Calculated properties

formula  space group  method  result
YCr₆S₈  R3̄, rhombohedral  DFT (r2SCAN)  d ln M/d ln V 0.58; bulk modulus (K) 65.4 GPa
RbNa₂LiI₄  Cmcm, orthorhombic  r2SCAN+rVV10  ΔH_f -1.50 eV/atom
Cu2RuGa  P4/mmm  DFT (r2SCAN)  hyperbolic spectral bandwidth Δ(ħω) 0.00 eV; mean imaginary dielectric constant ε₂ due to interband transitions at wavelengths of 800 to 2500 nm 24
Fe3Cr2Sb(PO4)6  P1  r2SCAN+U shifted to the HSE06 gap  computed onset–gap separation (E_onset − E_gap) 0.00 eV; photon energy hν at the 10 per micron onset of direct absorption 4.47 eV; direct absorption coefficient at 589 nm 1.7 per μm; ideal solar conversion efficiency of a 0.5 micron thick PV cell without phonon-assisted absorption 21.9 %